Simulation summary

Within r2SCAN+rVV10, cubic Cs<sub>2</sub>MnAlC<sub>6</sub>N<sub>6</sub> [Fm-3m] is found to have a Raman efficiency of the most intense line between 1800 and 2800 cm⁻¹ of 775.3 10⁻⁹ per cm and steradian.